| compound | system | functional | remark | turning-point distance for a collision energy of 1000 eV [Å] | turning-point distance for a collision energy of 3000 eV [Å] |
|---|---|---|---|---|---|
| isolated system of one neutral silicon atom and one neutral gallium atom | b = 0 trajectory on the lowest electronic state found, as a function of relative translational energy | scalar-relativistic PBE0 | not checked against measurements | 0.4725 | 0.315 |